Simulation summary

With PBE0-D3(BJ)/SMD//B3LYP-D4, we obtain for the aqueous cleavage of the Si-H bond of Si-H on the dimer of a nine-atom cage cut from Si(100) and capped with H (a cluster model of silicon) by HF with H3O⁺ (extra explicit H2O: 3, etchant: 1 mol/L, preassociated, pathway: direct, no adduct) (remark: this method missed its lab check; the change with temperature is unreliable) a log10 of the pseudo-first-order Eyring rate constant per bond in s⁻¹ at 80 °C and 1 mol/L preassociated etchant of -7.9.
With ωB97M-V/C-PCM//B3LYP-D4, we obtain for the aqueous cleavage of the Ge-Si bond of Ge(OH)3-SiH3 (a cluster model of SiGe) by acid hydrolysis with H3O⁺ (3 further explicit waters, etchant at 1 mol/L, dissociative path) (remark: this method missed its lab check; the change with temperature is unreliable; probably too high, as the hydronium must stay beside the bond; ωB97M-V's barriers for Ge and SiGe are far above those from measured etch rates) a base-10 logarithm of the per-bond Eyring rate in s⁻¹ at 80 °C and an etchant concentration of 1 mol L⁻¹ of -22.8 and a base-10 logarithm of the per-bond Eyring rate in s⁻¹ at 160 °C and an etchant concentration of 1 mol L⁻¹ of -18.0.
Calculations on the HF₂⁻-induced splitting of the Si–Si linkage in SiHF₂-SiH₃ (a molecular model of silicon) in water with NH₄⁺ present (associative mechanism, 3 additional explicit waters, preformed etchant complex at 1 mol/L) with r²SCAN-D4/SMD//B3LYP-D4 (remark: this method missed its lab check; the change with temperature is unreliable) yield a log10 of the pseudo-first-order Eyring rate constant per bond in s⁻¹ at 80 °C and 1 mol/L preassociated etchant of 2.9.
With r²SCAN-D4/SMD//B3LYP-D4, we obtain for Si–Si bond rupture on H₂O attack in aqueous medium (silicon represented by the cluster Si(SiH₃)F₂–SiH₃) (no further explicit waters, etchant at 1 mol/L, direct path with no adduct) (remark: this method missed its lab check; the change with temperature is unreliable) a log10(k_Eyring/s⁻¹) per bond at 80 °C in pure water of -7.4 and a log10(k_Eyring/s⁻¹) per bond at 160 °C in pure water of -4.5.
Calculations on water-induced Nb–O bond scission in aqueous NbO(OH)₂-ONbO(OH)₂ (a molecular model of Nb₂O₅) (3 extra explicit H2O, pure water, hydrolysis reaction) with r²SCAN-D4/SMD//B3LYP-D4 (remark: this method missed its lab check; the change with temperature is unreliable; the metal has fewer neighbors than in many solids, so may react far more easily than its film; the metal may hold too few waters; ωB97M-V's barriers on metals are below measured ones; forms with a further bridge, which can be much lower, were left out) yield a log10(k_Eyring/s⁻¹) per bond at 80 °C in pure water of 7.1 and a log10(k_Eyring/s⁻¹) per bond at 160 °C in pure water of 8.0.
Calculations on the aqueous cleavage of the Zr-O bond of ZrF3-OSi(OH)3 (a cluster model of a silicate of Zr) by HF (3 further explicit waters, etchant at 1 mol/L, a path on which the metal first binds the new group) with ωB97M-V/C-PCM//B3LYP-D4 (remark: this method missed its lab check; the change with temperature is unreliable; the metal has fewer neighbors than in many solids, so may react far more easily than its film; the metal may hold too few waters; ωB97M-V's barriers on metals are below measured ones; forms with a further bridge, which can be much lower, were left out) yield a base-10 logarithm of the per-bond Eyring rate in s⁻¹ at 80 °C and an etchant concentration of 1 mol L⁻¹ of 9.3.
With r²SCAN-D4/SMD//B3LYP-D4, we obtain for the aqueous cleavage of the Ge-Ge bond of GeH3-GeH3 (a cluster model of germanium) by water (helped by H3PO4) (adduct-free direct pathway, 1 M etchant, 3 added explicit waters) (remark: this method missed its lab check; the change with temperature is unreliable; ωB97M-V's barriers for Ge and SiGe are far above those from measured etch rates) a base-10 logarithm of the per-bond Eyring rate in s⁻¹ at 80 °C and an etchant concentration of 1 mol L⁻¹ of -13.6 and a base-10 logarithm of the per-bond Eyring rate in s⁻¹ at 160 °C and an etchant concentration of 1 mol L⁻¹ of -10.4.
Calculations on the Sc-O bond-breaking reaction in wet etching of Sc silicate by aqueous HCl (cluster model Sc(OH)₂(H₂O)-OSi(OH)₃) (1 M pre-complexed etchant, +3 explicit H2O, new metal-ligand bond forms first) with LC-ωPBE-D3(BJ)/SMD//B3LYP-D4 (remark: this method missed its lab check; the change with temperature is unreliable; the metal has fewer neighbors than in many solids, so may react far more easily than its film; the metal may hold too few waters; ωB97M-V's barriers on metals are below measured ones; forms with a further bridge, which can be much lower, were left out) yield a log10 of the pseudo-first-order Eyring rate constant per bond in s⁻¹ at 80 °C and 1 mol/L preassociated etchant of 4.7.
With LC-ωPBE-D3(BJ)/SMD//B3LYP-D4, we obtain for the aqueous cleavage of the Ge-Si bond of Ge(OH)-Si at a corner of a ten-atom cage cut from silicon and capped with H, as on a (111) face, with Si elsewhere (a cluster model of SiGe) by F⁻ (adduct-free direct pathway, 1 M etchant, 3 added explicit waters) (remark: this method missed its lab check; the change with temperature is unreliable; ωB97M-V's barriers for Ge and SiGe are far above those from measured etch rates) a base-10 logarithm of the per-bond Eyring rate in s⁻¹ at 80 °C and an etchant concentration of 1 mol L⁻¹ of -13.5.
Calculations on the aqueous cleavage of the Al-O bond of [Al(OH)3-OSi(OH)3]⁻ (a cluster model of a silicate of Al) by H2O2 (keeping its O-O bond) (extra explicit waters: 3, etchant: 1 M, path: new group binds to the metal first) with LC-ωPBE-D3(BJ)/SMD//B3LYP-D4 (remark: this method missed its lab check; the metal has fewer neighbors than in many solids, so may react far more easily than its film; the metal may hold too few waters; ωB97M-V's barriers on metals are below measured ones; forms with a further bridge, which can be much lower, were left out) yield a base-10 logarithm of the per-bond Eyring rate in s⁻¹ at 25 °C and an etchant concentration of 1 mol L⁻¹ of 0.3.
With LC-ωPBE-D3(BJ)/SMD//B3LYP-D4, we obtain for Si-H cleavage by NH₂O⁻(aq) in Si(SiH₃)(OH)₂-H (cluster model for Si) (3 extra explicit H2O, [etchant] = 1 M, associative pathway) (remark: this method missed its lab check; the change with temperature is unreliable; a lower path may exist) a base-10 logarithm of the per-bond Eyring rate in s⁻¹ at 80 °C and an etchant concentration of 1 mol L⁻¹ of 2.1.
Calculations on the wet-etch reaction in which aqueous HF₂⁻ breaks the Ge-Ge bond of germanium modeled as a Ge(GeH₃)(OH)₂-GeH₃ cluster (3 extra explicit H2O, [etchant] = 1 M, associative pathway) with LC-ωPBE-D3(BJ)/SMD//B3LYP-D4 (remark: this method missed its lab check; the change with temperature is unreliable; ωB97M-V's barriers for Ge and SiGe are far above those from measured etch rates) yield a base-10 logarithm of the per-bond Eyring rate in s⁻¹ at 80 °C and an etchant concentration of 1 mol L⁻¹ of -8.5.
With DLPNO-CCSD(T)/CBS//B3LYP-D4 plus ωB97M-V/SMD solvation, we obtain for the rupture of the B–O bond of B(OH)₂-OSi(OH)₃ (a molecular model of borosilicate glass) by the OH⁻ anion in water (no further explicit waters, etchant at 1 mol/L, associative path) (remark: this method missed its lab check; the change with temperature is unreliable; with so few waters the barrier may be far off) a base-10 logarithm of the per-bond Eyring rate in s⁻¹ at 80 °C and an etchant concentration of 1 mol L⁻¹ of 4.7.
Calculations on Si–Si bond cleavage in Si(OH)₃-Si(GeH₃)₃ (SiGe cluster model) by H2O in aqueous solution (3 additional explicit water molecules, pure water, direct pathway without an adduct) with ωB97M-V/C-PCM//B3LYP-D4 (remark: this method missed its lab check; the change with temperature is unreliable) yield a log10(k_Eyring/s⁻¹) per bond at 80 °C in pure water of -1.6 and a log10(k_Eyring/s⁻¹) per bond at 160 °C in pure water of -0.6.
With LC-ωPBE-D3(BJ)/SMD//B3LYP-D4, we obtain for NH₄⁺-assisted W–O cleavage by aqueous HF₂⁻ in the WO₂(OH)-OWO₂OH model of WO₃ (1 M pre-complexed etchant, +3 explicit H2O, new metal-ligand bond forms first) (remark: this method missed its lab check; the vibrations don't confirm a saddle; the metal has fewer neighbors than in many solids, so may react far more easily than its film; the metal may hold too few waters; ωB97M-V's barriers on metals are below measured ones; forms with a further bridge, which can be much lower, were left out) a log10 of the pseudo-first-order Eyring rate constant per bond in s⁻¹ at 25 °C and 1 mol/L preassociated etchant of 3.5.
With ωB97M-V/C-PCM//B3LYP-D4, we obtain for the aqueous hydrolysis of the Si-O bond of Si(OH)₃-OPO(OH)₂ (a cluster model of phosphosilicate glass) assisted by NH₃ (3 extra explicit H2O, [etchant] = 1 M, associative pathway) (remark: this method missed its lab check; the change with temperature is unreliable) a base-10 logarithm of the per-bond Eyring rate in s⁻¹ at 80 °C and an etchant concentration of 1 mol L⁻¹ of 6.1.
Calculations on the acidic hydrolysis of SiF₃-H with H₃O⁺ in aqueous solution (Si–H bond scission) (3 extra explicit H2O, [etchant] = 1 M, associative pathway) with DLPNO-CCSD(T)/CBS//B3LYP-D4 plus ωB97M-V/SMD solvation (remark: this method missed its lab check; the change with temperature is unreliable; probably too high, as the hydronium must stay beside the bond) yield a base-10 logarithm of the per-bond Eyring rate in s⁻¹ at 80 °C and an etchant concentration of 1 mol L⁻¹ of -6.1 and a base-10 logarithm of the per-bond Eyring rate in s⁻¹ at 160 °C and an etchant concentration of 1 mol L⁻¹ of -4.4.
Calculations on the aqueous cleavage of the Sn-N bond of SnF3-NHSn(OH)3 (a cluster model of the oxidised surface of a nitride of Sn) by H3PO4 (3 further explicit waters, etchant at 1 mol/L, a path on which the metal first binds the new group) with r²SCAN-D4/SMD//B3LYP-D4 (remark: this method missed its lab check; the change with temperature is unreliable; the metal has fewer neighbors than in many solids, so may react far more easily than its film; the metal may hold too few waters; ωB97M-V's barriers on metals are below measured ones; forms with a further bridge, which can be much lower, were left out) yield a base-10 logarithm of the per-bond Eyring rate in s⁻¹ at 80 °C and an etchant concentration of 1 mol L⁻¹ of -0.9 and a base-10 logarithm of the per-bond Eyring rate in s⁻¹ at 160 °C and an etchant concentration of 1 mol L⁻¹ of 1.5.
Calculations on water-induced Al–N bond scission in aqueous Al(OH)F(H₂O)-NHAl(OH)₂(H₂O) (a molecular model of AlN) (3 extra explicit H2O, pure water, hydrolysis reaction) with r²SCAN-D4/SMD//B3LYP-D4 (remark: this method missed its lab check; the change with temperature is unreliable; the metal has fewer neighbors than in many solids, so may react far more easily than its film; the metal may hold too few waters; ωB97M-V's barriers on metals are below measured ones; forms with a further bridge, which can be much lower, were left out) yield a log10(k_Eyring/s⁻¹) per bond at 80 °C in pure water of 5.5 and a log10(k_Eyring/s⁻¹) per bond at 160 °C in pure water of 6.6.
Calculations on the oxidation of the Si–Si bond in the silicon cluster model SiH(OH)₂-SiH₃ by ClO⁻ in aqueous solution (3 additional explicit water molecules, 1 M etchant, stepwise oxidation) with ωB97M-V/C-PCM//B3LYP-D4 (remark: this method missed its lab check; the change with temperature is unreliable; only the oxidant's O transfer was searched, and its Cl transfer may be much faster) yield a base-10 logarithm of the per-bond Eyring rate in s⁻¹ at 80 °C and an etchant concentration of 1 mol L⁻¹ of 6.3.
With r²SCAN-D4/SMD//B3LYP-D4, we obtain for the aqueous oxidation of the Si-Ge bond of Si(GeH3)(OH)2-GeH3 (a cluster model of SiGe) by H2SO5 (3 further explicit waters, etchant at 1 mol/L, its parts already together, multistep oxidation) (remark: this method missed its lab check; the change with temperature is unreliable; ωB97M-V's barriers for Ge and SiGe are far above those from measured etch rates) a log10 of the pseudo-first-order Eyring rate constant per bond in s⁻¹ at 80 °C and 1 mol/L preassociated etchant of 3.4 and a log10 of the pseudo-first-order Eyring rate constant per bond in s⁻¹ at 130 °C and 1 mol/L preassociated etchant of 3.5.
With ωB97M-V/C-PCM//B3LYP-D4, we obtain for the aqueous cleavage of the B-O bond of B(OH)F-OSi(OH)3 (a cluster model of borosilicate glass) by H2PO4⁻ (3 further explicit waters, etchant at 1 mol/L, associative path) (remark: this method missed its lab check; the change with temperature is unreliable) a base-10 logarithm of the per-bond Eyring rate in s⁻¹ at 80 °C and an etchant concentration of 1 mol L⁻¹ of 6.2 and a base-10 logarithm of the per-bond Eyring rate in s⁻¹ at 160 °C and an etchant concentration of 1 mol L⁻¹ of 7.5.
With ωB97M-V/C-PCM//B3LYP-D4, we obtain for the aqueous cleavage of the Y-O bond of YF2(H2O)-OY(OH)2(H2O) (a cluster model of Y2O3) by H2O2 (keeping its O-O bond) (3 further explicit waters, etchant at 1 mol/L, a path on which the metal first binds the new group) (remark: this method missed its lab check; the change with temperature is unreliable; the metal has fewer neighbors than in many solids, so may react far more easily than its film; the metal may hold too few waters; ωB97M-V's barriers on metals are below measured ones; forms with a further bridge, which can be much lower, were left out) a base-10 logarithm of the per-bond Eyring rate in s⁻¹ at 80 °C and an etchant concentration of 1 mol L⁻¹ of 4.0.
Calculations on H₃O⁺-assisted B–O bond scission by aqueous H₃PO₄ in the BF₂–OSi(OH)₃ cluster model of borosilicate glass (associative mechanism, 3 additional explicit waters, preformed etchant complex at 1 mol/L) with PBE0-D3(BJ)/SMD//B3LYP-D4 (remark: this method missed its lab check; the change with temperature is unreliable) yield a log10 of the pseudo-first-order Eyring rate constant per bond in s⁻¹ at 80 °C and 1 mol/L preassociated etchant of 5.0 and a log10 of the pseudo-first-order Eyring rate constant per bond in s⁻¹ at 160 °C and 1 mol/L preassociated etchant of 4.9.